Calculations on the (10-11) surface plane of C2NbSn2Ti3 (space group P3m1, No. 156) with r²SCAN+rVV10 yield an E_surf of 2.0 J m-2.